DFT results

With r²SCAN, we obtain for CMo$_4$N$_2$Si (Pmm2, orthorhombic) a V/N of 11.4 Å³/atom.

Calculations on BaGaIrSr (R3m, rhombohedral) with r²SCAN (remark: doubtful) yield an ab-plane electron-phonon resistivity at 300 K of 68.30 μΩ-cm, a ρ$_{ph}$(300 K) along c of 147.1 μΩ-cm, an electron-phonon coupling constant λ of 0.262 and an electron mean free path λ (300 K) of 6.558 nm.

With PBEsol, we obtain for GaO$_5$SSbZn$_2$ (P1, triclinic) a bulk modulus B$_0$ of 127 GPa.

Calculations on La2H2Te2SeS (Pm) with PBEsol yield an ε$_∞$ (isotropic average) of 7.479 and a long-wavelength refractive index n$_∞$ averaged over polarisation directions of 2.735.

With PET-OMAD-S (machine-learned potential), we obtain for Cd$_3$MgSeTe$_3$ (Pmm2, orthorhombic) a V/N of 32.4 Å³/atom.

Calculations on Cu$_2$LiY$_3$ (P4/mmm, tetragonal) (same cell size and shape as Y$_3$PdCu$_2$) with PBEsol yield an ab-plane electron-phonon resistivity at 300 K of 22.45 μΩ-cm, a ρ$_{ph}$(300 K) along c of 38.62 μΩ-cm, an electron-phonon coupling constant λ of 0.384 and an electron mean free path λ (300 K) of 5.194 nm.

With MACE-MPA-0 (machine-learned potential), we obtain for LaPtSi (I4$_1$md, tetragonal) a lowest zone-centre optic mode frequency (negative when imaginary) of 59.27 cm⁻¹.

With HSE06, we obtain for ZrTe (P-6m2) (+1.5% uniaxial strain along [11-20], other dimensions held) a computed band-gap energy of 0.00 eV.